Simulation summary

A (10-10) slab of Hf6NiSe2 (space group P-62m) (film thickness 19.0 Å) was studied in DFT-r2SCAN, where its electron work function equals 3.81 eV.
Within v2-sregTM, a (110) slab of BeSnSb2 (space group I-42d) (film thickness 6.4 Å) is found to have an electron work function of 4.80 eV.
A (100) slab of YRh2Zn4 (space group P42/mnm) (film thickness 7.4 Å) was studied in DFT-PBEsol, where its electron work function equals 4.08 eV.
Within r2SCAN+D3(BJ), the (100) surface of Cu8In (space group I4/mmm) (7.8 Å film) (remark: doubtful) is found to have an electron work function of 4.45 eV.